Simulation summary

crystal; system; theory; remark; result
single indium vacancy near the interface of fully strained In0.5Ga0.5As on (001)-oriented InP; interface 1, 6.7 Å into InP, 4×P coordination; TASK; "one site in one model; one charge is only metastable; the defect moves or rebonds away from this site; not converged with the cell's size; the same calculation in HSE06 missed its lab check"; transition level above valence band of In0.5Ga0.5As (-1/-2) -0.07 eV
a regular As-As bond with added H near the interface of Al2O3 on As-terminated In0.5Ga0.5As(001); 1.2 Å into the In0.5Ga0.5As from interface 2, the lower As-terminated (001) face of In0.5Ga0.5As against Al2O3; TASK; "one site in one model; a metastable level in HSE06; the passivant doesn't stay bonded at the defect; includes a wider rearrangement of the stack; the same calculation in HSE06 missed its lab check"; transition level above valence band of In0.5Ga0.5As (+1/0) 0.71 eV